First-principles data

We ran r2SCAN+rVV10 with HSE06 band edges on Cr(110) in contact with PbF₂(111) and found that its electron barrier is 2.29 eV.